Calculations on B2 PdIn (-0.5% uniaxial strain along [001]) with PBEsol yield a D_calc of 10.72 g/cm^3, a mean NN distance of 2.813 angstrom, a minimum distance from Pd to its nearest neighbors of 2.813 angstrom, a d_max from Pd to its first coordination shell of 2.813 angstrom and an avg. transverse strain εT of 0.218 %.